Simulation summary

When TiF4 adsorbed on the clean TiN(100) surface (adsorbed as the whole molecule, 0.86 per square nanometre) is calculated with r²SCAN+rVV10, the shortest bond length between an F atom of the adsorbate and an Ti atom of the surface is 2.11 Å, the shortest bond length between an Ti atom of the adsorbate and an N atom of the surface is 1.88 Å and the largest change in Ti-F bond length on adsorption is 0.188 Å.